compound  case  functional  remark  result
nitrogen substituting for oxygen in amorphous indium gallium zinc oxide (In:Ga:Zn = 3:1:1)  O site, d(O–Zn) = 2.00, 2.06 Å and d(O–In) = 2.12, 2.21 Å in the defect-free cell, EF = E_CBM, chemical potentials from ½N2 and ½O2  DD-PBE0  a learned potential made the glass; not checked against measurements, and a related check on crystals missed; one site in one model  formation energy (charge +1) 5.63 eV; formation energy (charge -1) 3.82 eV
Si dangling bond (backed by two Si and one O) with added H near the interface of HfO2/nitrided SiO2 on Si(001)  0.4 Å deep in Si, interface 4, bottom Si(001)/SiO2 interface  hybrid DFT (HSE06)  one site in one model; a lower structure may be missing; this method missed its lab check  binding energy (positive if bound) relative to interstitial H 6.5 Å into the Si (Fermi level at the VBM of Si) 1.97 eV; binding energy (positive if bound) relative to interstitial H 6.5 Å into the Si (Fermi level at mid-gap of Si) 2.77 eV; binding energy (positive if bound) relative to interstitial H 6.5 Å into the Si (Fermi level at the CBM of Si) 2.56 eV